DFT results

Formula  Space group  Theory  Result
KAuF4  I4/mcm  G0W0 for the filled bands (from r2SCAN, with r2SCAN's spin-orbit coupling)  calculated G₀W₀ gap 6.82 eV; calculated Eg − W(upper VB) in G0W0 1.26 eV; G0W0 upper valence band width 5.55 eV; calculated Eg − (E_VBM − E_outer-core) in G0W0 -4.49 eV; depth of the highest-lying core band below the valence-band maximum from one-shot GW 11.31 eV; separation between the top of the outermost core band and the bottom of the band just above it 5.75 eV
perovskite KMgF3  -  G₀W₀@r2SCAN  calculated G₀W₀ gap 12.42 eV; calculated Eg − (E_VBM − E_outer-core) in G0W0 2.51 eV; depth of the highest-lying core band below the valence-band maximum from one-shot GW 9.91 eV; calculated Eg − W(upper VB) in G0W0 8.27 eV; separation between the top of the outermost core band and the bottom of the band just above it 5.76 eV; G0W0 upper valence band width 4.15 eV